SrNi2Zn3 (No. 191)
functional: PBEsol
c33: 168.3 GPa
c44: 51.71 GPa
isotropically averaged Drude plasma energy: 5.634 eV
in-plane Drude plasma frequency: 4.678 eV
ωp ∥ c: 7.175 eV
mean ρ0 × λ over crystal directions: 9.849 10⁻¹⁶ Ω m²

MgTiZn6 (No. 123)
functional: PBEsol
c33: 103.0 GPa
c44: 51.61 GPa
ν_VRH: 0.324
polycrystalline longitudinal sound velocity: 4.579 km s⁻¹
polycrystalline transverse sound velocity: 2.336 km s⁻¹
Debye temperature (elastic): 316.6 K

TiZrPtS6 (No. 156)
functional: rVV10
c33: 41.91 GPa
c44: 13.95 GPa
ν_VRH: 0.241

Ti3Cu4Ga2 (No. 189)
functional: PBEsol
c33: 157.3 GPa
c44: 94.31 GPa
ν_VRH: 0.336
polycrystalline longitudinal sound velocity: 5.511 km s⁻¹
polycrystalline transverse sound velocity: 2.740 km s⁻¹
Debye temperature (elastic): 381.0 K

LaAgBi2 (No. 129)
functional: PBEsol
c33: 70.70 GPa
c44: 34.30 GPa
ν_VRH: 0.303
polycrystalline longitudinal sound velocity: 3.166 km s⁻¹
polycrystalline transverse sound velocity: 1.684 km s⁻¹
Debye temperature (elastic): 186.3 K

LaIrAsO (No. 129)
functional: PBEsol
c33: 123.8 GPa
c44: 55.78 GPa
ν_VRH: 0.271
polycrystalline longitudinal sound velocity: 4.436 km s⁻¹
polycrystalline transverse sound velocity: 2.486 km s⁻¹
Debye temperature (elastic): 316.7 K

BaInAl (No. 139)
functional: HSE06
c33: 45.27 GPa
c44: 18.48 GPa
ν_VRH: 0.206
polycrystalline longitudinal sound velocity: 3.240 km s⁻¹
polycrystalline transverse sound velocity: 1.971 km s⁻¹
Debye temperature (elastic): 204.6 K

SrCaNI (No. 186)
functional: PBEsol
c33: 92.69 GPa
c44: 27.50 GPa
ν_VRH: 0.248
polycrystalline longitudinal sound velocity: 4.462 km s⁻¹
polycrystalline transverse sound velocity: 2.584 km s⁻¹
Debye temperature (elastic): 295.8 K

YAgNiGe2 (No. 119)
functional: PBEsol
c33: 187.2 GPa
c44: 54.71 GPa
isotropically averaged Drude plasma energy: 4.944 eV
in-plane Drude plasma frequency: 4.325 eV
ωp ∥ c: 5.994 eV
mean ρ0 × λ over crystal directions: 13.09 10⁻¹⁶ Ω m²

Lu2IrNi3 (No. 166)
functional: HSE06
c33: 232.2 GPa
c44: 50.10 GPa
ν_VRH: 0.348
polycrystalline longitudinal sound velocity: 4.150 km s⁻¹
polycrystalline transverse sound velocity: 2.004 km s⁻¹
Debye temperature (elastic): 270.5 K

La2Ni3Ge (No. 166)
functional: PBEsol
c33: 160.5 GPa
c44: 11.53 GPa
ν_VRH: 0.395
polycrystalline longitudinal sound velocity: 4.100 km s⁻¹
polycrystalline transverse sound velocity: 1.706 km s⁻¹
Debye temperature (elastic): 224.1 K

LaBiSc2O6 (No. 146)
functional: CAM-B3LYP+SOC
c33: 143.1 GPa
c44: 57.67 GPa
ν_VRH: 0.261
polycrystalline longitudinal sound velocity: 5.507 km s⁻¹
polycrystalline transverse sound velocity: 3.132 km s⁻¹
Debye temperature (elastic): 433.0 K

HfNbTi2N4 (I4/mmm)
functional: PBEsol
c33: 668.1 GPa
c44: 131.7 GPa
ν_VRH: 0.254
polycrystalline longitudinal sound velocity: 7.908 km s⁻¹
polycrystalline transverse sound velocity: 4.543 km s⁻¹
Debye temperature (elastic): 692.5 K

Ti3Mo2Rh (No. 123)
functional: PBEsol
c33: 317.6 GPa
c44: 42.47 GPa
isotropically averaged Drude plasma energy: 5.628 eV
in-plane Drude plasma frequency: 6.209 eV
ωp ∥ c: 4.233 eV
mean ρ0 × λ over crystal directions: 7.387 10⁻¹⁶ Ω m²

RbNaOsO4 (No. 82)
functional: PBEsol
c33: 24.79 GPa
c44: 4.52 GPa
ν_VRH: 0.330
polycrystalline longitudinal sound velocity: 2.466 km s⁻¹
polycrystalline transverse sound velocity: 1.243 km s⁻¹
Debye temperature (elastic): 150.4 K

Ti2NAs (No. 194)
functional: PBEsol
c33: 342.9 GPa
c44: 166.7 GPa
ν_VRH: 0.253
polycrystalline longitudinal sound velocity: 7.547 km s⁻¹
polycrystalline transverse sound velocity: 4.338 km s⁻¹
Debye temperature (elastic): 617.9 K